First-principles data

YCoSi2 (Cmcm) / LAK (remark: not checked against measurements) / total Fermi surface area, summed over both spins 23.8 Å⁻² / mean Fermi velocity vF 5.80 ×10⁵ m/s / N(EF) 0.421 states/(eV atom)